First-principles data

Compound; Symmetry; Case; Method; Remark; Result
calcium iridate; P6₃22; -; r2SCAN; -; "principal EFG component Vzz at the Ir site 24.4 ×10²¹ V/m²; (Vxx − Vyy)/Vzz at the Ir site 0.00"
LaMgCo₂Ge₂; P4mm; -; r2SCAN with spin–orbit coupling; -; "m_orb(La) for M ∥ c 0.002 Bohr magnetons; lanthanum orbital moment m_orb for S ∥ a -0.005 Bohr magnetons"
Lu2WO6; P212121; interstitial W; r2SCAN with HSE06 band edges; "further charges may be stable; From another starting structure this defect rearranged the whole cell, so a lower form exists, its energies are upper limits, and its levels may be wrong"; "(0/+) thermodynamic transition level above the valence band edge 4.09 eV; (0/+) thermodynamic transition level below the conduction band edge 0.88 eV"
SrSnO₃(010)/PbS(100) heterojunction; -; -; r2SCAN+rVV10 with HSE06 band edges; this method missed its lab check; conduction-band offset (SrSnO₃ minus PbS) 0.47 eV
FeCo₂Pt₅; Pbam; -; r2SCAN; -; (Vxx − Vyy)/Vzz at the Fe site 0.30
La₂AuAl₂; C2/m; -; r2SCAN; -; "principal EFG component Vzz at the Au site 14.5 ×10²¹ V/m²; (Vxx − Vyy)/Vzz at the Au site 0.42; absolute value of the nuclear quadrupole coupling constant of gold 192 MHz; highest zero-field quadrupole resonance frequency of the Au nuclei 98.6 MHz"
Sr₂SmSbO₆; P2₁/c; W substituting for Sb (W_Sb), under the most favorable growth conditions for the defect; r2SCAN with HSE06 band edges; further charges may be stable; midgap formation energy -0.22 eV
LaI; P63/mmc; -; r2SCAN+rVV10; -; number of 4f electrons per lanthanum atom in filled states 0.2
Ce₆TaO₁₂; R3̄; -; r2SCAN+U; -; DOS-weighted average of E − EF over occupied Ce 4f states -0.73 eV
Cs₆AuH₄; Cmcm; 197Au Mössbauer spectrum; r2SCAN+rVV10; -; "Au quadrupole splitting 1.24 mm/s; principal EFG component Vzz at the Au site 10.5 ×10²¹ V/m²; (Vxx − Vyy)/Vzz at the Au site 0.88"
TlMnAs₃S₆; P31c; -; r2SCAN with spin–orbit coupling; -; "m_orb(Mn) for M ∥ c 0.004 Bohr magnetons; manganese orbital moment m_orb for S ∥ a 0.005 Bohr magnetons"
carbon; Fd3̄m; P–P complex (P_C–P_C); r2SCAN; P_C–P_C(0) is lower with its parts further apart; binding energy Eb (P_C⁰ + P_C⁰ ⇌ (P_C–P_C)⁰, isolated defects minus complex) -0.40 eV
TaSb₂(101̄)/trigonal GeO₂(101̄1) interface; -; -; r2SCAN+rVV10; this method failed a lab check: work of separation; work per unit area to separate the interface into two free surfaces 0.65 J/m²
ZnSb₂O₆(100)/Y₂Ge₂O₇(001) interface; -; -; r2SCAN+rVV10; -; "work per unit area to separate the interface into two free surfaces 1.72 J/m²; interfacial dipole energy 0.12 eV"
TiCrSi; P-62m; -; r2SCAN with spin–orbit coupling; -; "m_orb(Cr) for M ∥ c 0.000 Bohr magnetons; chromium orbital moment m_orb for S ∥ a -0.003 Bohr magnetons"
PdAu6Zn8; R-3; -; r2SCAN; -; "absolute value of the nuclear quadrupole coupling constant of gold 142 MHz; highest zero-field quadrupole resonance frequency of the Au nuclei 79.3 MHz"
BaCaPtAl; R3m; -; r2SCAN+rVV10; -; "absolute value of the nuclear quadrupole coupling constant of aluminum 11.2 MHz; highest zero-field quadrupole resonance frequency of the Al nuclei 3.37 MHz"
Ba₂MnPoO₆; Fm3̄m; -; r2SCAN+U; -; "principal EFG component Vzz at the Ba site 0.009 ×10²¹ V/m²; (Vxx − Vyy)/Vzz at the Ba site 0.00; absolute value of the nuclear quadrupole coupling constant of barium 0.052 MHz; highest zero-field quadrupole resonance frequency of the Ba nuclei 0.026 MHz; principal EFG component Vzz at the Mn site -0.116 ×10²¹ V/m²"
MgCo₃Ru₃P₄; P6̄m2; -; r2SCAN with spin–orbit coupling; -; "MAE per unit volume -0.10 MJ/m³; magnetocrystalline anisotropy energy -0.030 meV per magnetic atom"
Zr₆RhPt; I4/mmm; -; r2SCAN; -; "principal EFG component Vzz at the Pt site -15.5 ×10²¹ V/m²; (Vxx − Vyy)/Vzz at the Pt site 0.00"
BaCoIrO₆; P312; -; r2SCAN+U; -; "principal EFG component Vzz at the Ir site -41.1 ×10²¹ V/m²; (Vxx − Vyy)/Vzz at the Ir site 0.06; absolute value of the nuclear quadrupole coupling constant of iridium 810 MHz; highest zero-field quadrupole resonance frequency of the Ir nuclei 405 MHz"
NdIr₂Ge₂; P4/nmm; 193Ir Mössbauer spectrum; r2SCAN; -; mean IS (vs. metallic Ir) 0.12 mm/s
C₁₈H₁₁IN₂O; P1̄; -; r2SCAN+rVV10 shifted to the HSE06 gap; -; Abbe coefficient 5.3
PrErH₂Cl₄; P6̄m2; Zr substituting for Pr (Zr_Pr); r2SCAN+rVV10 with HSE06 band edges; 4f levels left out; "(-/0) thermodynamic transition level above the valence band edge 4.62 eV; (-/0) thermodynamic transition level below the conduction band edge 0.38 eV"
MnCu3Au3; P63/m; -; r2SCAN; -; "principal EFG component Vzz at the Au site 5.73 ×10²¹ V/m²; (Vxx − Vyy)/Vzz at the Au site 0.45; absolute value of the nuclear quadrupole coupling constant of gold 75.8 MHz; highest zero-field quadrupole resonance frequency of the Au nuclei 39.1 MHz"
RbLiCuF₆; Imma; -; r2SCAN shifted to the HSE06 gap; -; optical constant n at 589 nm 0.84
Y2MnNi9; P4/mmm; -; r2SCAN with spin–orbit coupling; -; "m_orb(Mn) for M ∥ c 0.014 Bohr magnetons; manganese orbital moment m_orb for S ∥ a 0.012 Bohr magnetons"
SrCrF6; R-3; -; r2SCAN+U; -; "principal EFG component Vzz at the Sr site -0.01 ×10²¹ V/m²; (Vxx − Vyy)/Vzz at the Sr site 0.00; absolute value of the nuclear quadrupole coupling constant of strontium 0.075 MHz; highest zero-field quadrupole resonance frequency of the Sr nuclei 0.013 MHz"
Mn2IrGa; P4/mmm; -; r2SCAN with spin–orbit coupling; -; "MAE per unit volume -3.98 MJ/m³; magnetocrystalline anisotropy energy -0.70 meV per magnetic atom"
ScVAl; Imma; -; r2SCAN with spin–orbit coupling; -; "MAE per unit volume 0.061 MJ/m³; magnetocrystalline anisotropy energy 0.021 meV per magnetic atom"
La₂GdMg₃Ir₂Pd; Amm2; 193Ir Mössbauer spectrum; r2SCAN; -; "Ir quadrupole splitting 2.73 mm/s; principal EFG component Vzz at the Ir site 17.3 ×10²¹ V/m²; (Vxx − Vyy)/Vzz at the Ir site 0.36"
Ba2BiInO6; Fm-3m; -; HSE06 with spin–orbit coupling; -; intrinsic Seebeck coefficient at 600 K with DOS scattering -682 uV/K